compound  symmetry  theory  remark  result
CaMgSbH  P4/nmm  DFT (PBEsol)  -  Hill-averaged shear modulus GH 28.68 GPa; E_Hill 70.27 GPa; elastic stiffness constant C11 92.25 GPa; elastic stiffness constant C12 18.21 GPa; elastic stiffness constant C13 25.01 GPa; elastic stiffness constant C33 65.39 GPa
B3 beryllium monosulfide  -  DFT (r2SCAN)  -  Hill-averaged shear modulus GH 69.09 GPa; E_Hill 167.6 GPa; elastic stiffness constant C11 163.5 GPa; elastic stiffness constant C12 64.28 GPa; elastic stiffness constant C44 86.24 GPa
Ti3N2  R3m  PET-MAD-S 1.6 (machine-learned potential)  doubtful: the cell is unstable against strain in DFT  Hill-averaged shear modulus GH 95.70 GPa; E_Hill 246.0 GPa; elastic stiffness constant C11 389.1 GPa; elastic stiffness constant C12 91.06 GPa; elastic stiffness constant C13 91.14 GPa; elastic stiffness constant C33 393.7 GPa
Ni8V3Nb  Immm, #71  PET-OMat-S (machine-learned potential)  -  Hill-averaged shear modulus GH 40.85 GPa; E_Hill 114.6 GPa; largest normal-mode wavenumber at the simulation cell's Brillouin-zone center 276.4 cm^-1; Poisson's ratio (Voigt–Reuss–Hill average) 0.402; polycrystalline longitudinal sound velocity 5.513 km/s; polycrystalline transverse sound velocity 2.228 km/s
PtScP  F-43m, #216  MACE-MPA-0 (machine-learned potential)  -  Hill-averaged shear modulus GH 37.48 GPa; E_Hill 103.7 GPa; elastic stiffness constant C11 185.7 GPa; elastic stiffness constant C12 128.3 GPa; elastic stiffness constant C44 44.80 GPa; Poisson's ratio (Voigt–Reuss–Hill average) 0.383
Hg4S2SeTe  I-4, #82  Stillinger-Weber (force field)  -  Hill-averaged shear modulus GH 19.71 GPa; E_Hill 52.97 GPa; elastic stiffness constant C11 76.16 GPa; elastic stiffness constant C12 46.49 GPa; elastic stiffness constant C13 46.77 GPa; elastic stiffness constant C33 75.89 GPa
Al2Ga5InO12  P1, #1  DFT (PBEsol)  -  Hill-averaged shear modulus GH 76.83 GPa; E_Hill 202.9 GPa; largest normal-mode wavenumber at the simulation cell's Brillouin-zone center 736.2 cm^-1; mixing energy relative to In3AlO6 and Ga3AlO6 in the R-3 structure 13.50 meV atom⁻¹; Poisson's ratio (Voigt–Reuss–Hill average) 0.320; polycrystalline longitudinal sound velocity 7.047 km/s
InLaAg2Si  I4mm, #107  PET-OMat-S (machine-learned potential)  -  Hill-averaged shear modulus GH 33.39 GPa; E_Hill 86.99 GPa; elastic stiffness constant C11 111.3 GPa; elastic stiffness constant C12 51.36 GPa; elastic stiffness constant C13 60.81 GPa; elastic stiffness constant C33 93.49 GPa
Ti5S4  I4/m, #87  PET-OMat-S (machine-learned potential)  -  Hill-averaged shear modulus GH 53.63 GPa; E_Hill 136.1 GPa; elastic stiffness constant C11 148.9 GPa; elastic stiffness constant C12 92.34 GPa; elastic stiffness constant C13 50.02 GPa; elastic stiffness constant C33 199.3 GPa
OsGaTl  I4mm  PET-OMat-S (machine-learned potential)  -  Hill-averaged shear modulus GH 39.15 GPa; E_Hill 101.7 GPa; elastic stiffness constant C11 163.2 GPa; elastic stiffness constant C12 95.94 GPa; elastic stiffness constant C13 37.07 GPa; elastic stiffness constant C33 122.0 GPa
RuCs2Br2Cl4  I4/mmm, #139  MACE-MPA-0 (machine-learned potential)  -  Hill-averaged shear modulus GH 4.25 GPa; E_Hill 10.91 GPa; largest normal-mode wavenumber at the simulation cell's Brillouin-zone center 278.1 cm^-1; Poisson's ratio (Voigt–Reuss–Hill average) 0.284; polycrystalline longitudinal sound velocity 2.001 km/s; polycrystalline transverse sound velocity 1.099 km/s
SnPb2S3  P-3m1, #164  PET-OMAD-S (machine-learned potential)  -  Hill-averaged shear modulus GH 25.35 GPa; E_Hill 65.58 GPa; elastic stiffness constant C11 86.52 GPa; elastic stiffness constant C12 27.68 GPa; elastic stiffness constant C13 44.59 GPa; elastic stiffness constant C33 68.99 GPa
Al7Ag  Cmmm, #65  EAM (force field)  -  Hill-averaged shear modulus GH 26.30 GPa; E_Hill 71.73 GPa; Poisson's ratio (Voigt–Reuss–Hill average) 0.364; polycrystalline longitudinal sound velocity 5.761 km/s; polycrystalline transverse sound velocity 2.667 km/s; Debye temperature from elastic wave velocities 350.2 K
ZnAu2Ni  Pmmm, #47  MACE-MPA-0 (machine-learned potential)  -  Hill-averaged shear modulus GH 29.89 GPa; E_Hill 83.35 GPa; Poisson's ratio (Voigt–Reuss–Hill average) 0.394; polycrystalline longitudinal sound velocity 3.479 km/s; polycrystalline transverse sound velocity 1.455 km/s; Debye temperature from elastic wave velocities 197.7 K
GaAg2ZnBa  I4mm, #107  PET-OMAD-S (machine-learned potential)  -  Hill-averaged shear modulus GH 16.41 GPa; E_Hill 44.76 GPa; elastic stiffness constant C11 93.63 GPa; elastic stiffness constant C12 24.19 GPa; elastic stiffness constant C13 46.98 GPa; elastic stiffness constant C33 70.50 GPa
SnCd4Se3Te2  R3m, #160  PET-OMAD-S (machine-learned potential)  -  Hill-averaged shear modulus GH 23.32 GPa; E_Hill 61.53 GPa; elastic stiffness constant C11 86.58 GPa; elastic stiffness constant C12 39.92 GPa; elastic stiffness constant C13 45.17 GPa; elastic stiffness constant C33 77.48 GPa
ZnW2Se4  Fd-3m, #227  PET-MAD-S 1.6 (machine-learned potential)  -  Hill-averaged shear modulus GH 20.81 GPa; E_Hill 58.51 GPa; elastic stiffness constant C11 135.2 GPa; elastic stiffness constant C12 87.82 GPa; elastic stiffness constant C44 19.08 GPa; Poisson's ratio (Voigt–Reuss–Hill average) 0.406
Al3In2As4Sb  R3m, #160  SevenNet-l3i5 (machine-learned potential)  -  Hill-averaged shear modulus GH 23.39 GPa; E_Hill 61.44 GPa; elastic stiffness constant C11 87.32 GPa; elastic stiffness constant C12 37.77 GPa; elastic stiffness constant C13 36.20 GPa; elastic stiffness constant C33 100.1 GPa
MoTi5N6  P-3m1, #164  SevenNet-l3i5 (machine-learned potential)  -  Hill-averaged shear modulus GH 95.18 GPa; E_Hill 256.9 GPa; elastic stiffness constant C11 419.9 GPa; elastic stiffness constant C12 220.0 GPa; elastic stiffness constant C13 226.6 GPa; elastic stiffness constant C33 373.7 GPa
Au2Ni  I4/mmm, #139  DFT (PBEsol)  -  Hill-averaged shear modulus GH 36.83 GPa; E_Hill 103.7 GPa; elastic stiffness constant C11 219.1 GPa; elastic stiffness constant C12 169.7 GPa; elastic stiffness constant C13 178.7 GPa; elastic stiffness constant C33 193.8 GPa
B5N4As  Imm2, #44  GFN1-xTB (tight binding)  -  Hill-averaged shear modulus GH 248.8 GPa; E_Hill 583.6 GPa; Poisson's ratio (Voigt–Reuss–Hill average) 0.173; Vickers hardness HV from an empirical formula 37.57 GPa; polycrystalline longitudinal sound velocity 12.19 km/s
Rh2Ge  P-62m, #189  PET-OMAD-S (machine-learned potential)  -  Hill-averaged shear modulus GH 59.40 GPa; E_Hill 163.4 GPa; elastic stiffness constant C11 295.5 GPa; elastic stiffness constant C12 212.9 GPa; elastic stiffness constant C13 174.1 GPa; elastic stiffness constant C33 269.6 GPa
Ta2ZrSiC2  P63mc, #186  MACE-MPA-0 (machine-learned potential)  -  Hill-averaged shear modulus GH 129.4 GPa; E_Hill 327.6 GPa; elastic stiffness constant C11 395.4 GPa; elastic stiffness constant C12 143.6 GPa; elastic stiffness constant C13 170.0 GPa; elastic stiffness constant C33 341.2 GPa
AgPdY2  P4/mmm, #123  MACE-MPA-0 (machine-learned potential)  -  Hill-averaged shear modulus GH 29.84 GPa; E_Hill 78.48 GPa; elastic stiffness constant C11 108.6 GPa; elastic stiffness constant C12 50.49 GPa; elastic stiffness constant C13 51.51 GPa; elastic stiffness constant C33 111.8 GPa
Al3Ti6C2N  Cm, #8  MACE-MPA-0 (machine-learned potential)  -  Hill-averaged shear modulus GH 91.15 GPa; E_Hill 224.9 GPa; largest normal-mode wavenumber at the simulation cell's Brillouin-zone center 635.4 cm^-1; mixing energy relative to Ti2AlN and Ti2AlC in the R3m structure -0.035 meV atom⁻¹; Poisson's ratio (Voigt–Reuss–Hill average) 0.234; polycrystalline longitudinal sound velocity 7.978 km/s
W3MoTa  I4mm, #107  SevenNet-l3i5 (machine-learned potential)  -  Hill-averaged shear modulus GH 68.92 GPa; E_Hill 191.0 GPa; elastic stiffness constant C11 373.0 GPa; elastic stiffness constant C12 231.3 GPa; elastic stiffness constant C13 233.4 GPa; elastic stiffness constant C33 364.5 GPa
Al3GaAsSb3  P3m1, #156  DFT (PBEsol)  -  Hill-averaged shear modulus GH 28.31 GPa; E_Hill 72.58 GPa; elastic stiffness constant C11 94.92 GPa; elastic stiffness constant C12 39.14 GPa; elastic stiffness constant C13 28.48 GPa; elastic stiffness constant C33 117.8 GPa
V4NbZr  F-43m, #216  PET-OMat-S (machine-learned potential)  -  Hill-averaged shear modulus GH 11.44 GPa; E_Hill 33.41 GPa; elastic stiffness constant C11 154.5 GPa; elastic stiffness constant C12 134.4 GPa; elastic stiffness constant C44 12.49 GPa; Poisson's ratio (Voigt–Reuss–Hill average) 0.461
LiAgPbF6  P312  DFT (PBEsol)  -  Hill-averaged shear modulus GH 5.07 GPa; E_Hill 14.48 GPa; elastic stiffness constant C11 49.97 GPa; elastic stiffness constant C12 33.72 GPa; elastic stiffness constant C13 22.66 GPa
Ni2Cu3  C2/m  EAM (force field)  -  Hill-averaged shear modulus GH 69.25 GPa; E_Hill 176.4 GPa; Poisson's ratio (Voigt–Reuss–Hill average) 0.274; polycrystalline longitudinal sound velocity 4.987 km/s; polycrystalline transverse sound velocity 2.784 km/s; Debye temperature from elastic wave velocities 409.4 K
AuCs5O2Te  P4/mmm, #123  SevenNet-l3i5 (machine-learned potential)  -  Hill-averaged shear modulus GH 5.70 GPa; E_Hill 15.31 GPa; elastic stiffness constant C11 27.24 GPa; elastic stiffness constant C12 7.70 GPa; elastic stiffness constant C13 10.70 GPa; elastic stiffness constant C33 34.16 GPa
HgGa2Se2Te2  C2  PET-OMat-S (machine-learned potential)  -  Hill-averaged shear modulus GH 16.86 GPa; E_Hill 42.10 GPa; Poisson's ratio (Voigt–Reuss–Hill average) 0.249; polycrystalline longitudinal sound velocity 2.935 km/s; polycrystalline transverse sound velocity 1.697 km/s; Debye temperature from elastic wave velocities 179.5 K